First-principles data

At the vdW-DF3-opt1 level, a W-for-Mo substitution (site 2 of 6) in Nb2Mo6C3N5 [P3m1, #156] (dopant: W, 16.7%) shows a density of states within about 0.4 eV of the Fermi level of 0.329 states/eV per atom.
According to hybrid DFT (HSE06), a (11-20)-oriented SrMnTeO6 surface [P312, #149] (10.2 Å thick) has a calculated band gap of 3.07 eV.
According to DFT (PBEsol), the (010) surface of LaY2RhPd2Sn3 [Amm2] (12.9 Å film) has a density of states within about 0.2 eV of the Fermi level of 0.541 states/eV per atom.
According to DFT (r2SCAN), In substituting for Cd (next to 1 S, 1 Se and 2 Te) in Cd4SSe2Te [Pma2] (1 in 16) has a substitution energy of 0.90 eV.
According to HISS, V5RhSi2 [P-4m2, #115] has a density of states within about 0.4 eV of the Fermi level of 0.447 states/eV per atom.
According to DFT (PBEsol), a neutral vacancy on the Zn sublattice in BeZnSn2As4 [I-42m, #121] (supercell of 32 atoms) has a calculated gap between filled and empty levels of 0.000 eV.
According to MACE-MPA-0 (machine-learned potential), ordered In0.75Ga0.25As0.5Sb0.375P0.125 [Fmm2, #42] has a longitudinal speed of sound in a polycrystal of 3.819 km/s, a transverse speed of sound in a polycrystal of 2.000 km/s and an elastic Debye temperature of 214.3 K.
According to hybrid DFT (HSE06), a (100)-oriented CsBi2F7 surface [Cmmm, #65] (3.6 Å thick) has a calculated smallest direct gap of 5.224 eV.
At the DFT (r2SCAN) level, a neutral Cu vacancy in NiCuZnAl [P4mm] (32-atom cell, from the pure elements) shows a formation energy of 0.57 eV.
At the DFT (PBEsol) level, a neutral C antisite on the N site in a sheet of NiCuC4N4 (supercell of 20 atoms) shows an ionization energy of 6.07 eV.
At the HSE12 level, ScTiPd3Au4 [Cm, #8] shows a calculated band gap of 0.00 eV.
At the vdW-DF-cx level, a Sn-for-Al substitution in CaAl2B2O7 [R32, #155] (on 1 of 8 sublattice sites) shows a net spin moment of the cell of 1 μB and a largest spin moment on one atom of 0.454 μB.